Calculations on MgZnO2 (R-3m) with PBE (remark: doubtful: it includes the strain energy of another functional's geometry) yield a formation energy per atom of -1.9 eV atom⁻¹.

Calculations on RuPtNi₄Si₆ (I4̄2m) with WC (remark: doubtful: it includes the strain energy of another functional's geometry) yield a formation energy per atom of -0.3 eV atom⁻¹.

Calculations on In2Ga2P3Bi (Cm) with MACE-MPA-0 (machine-learned potential) yield a formation energy per atom of -0.2 eV atom⁻¹.

Calculations on an atomically thin sheet of HfZrSe₂Te₂ (P2/m) (1-layer) with rev-vdW-DF2 (remark: doubtful: it includes the strain energy of another functional's geometry) yield a formation energy per atom of -1.0 eV atom⁻¹.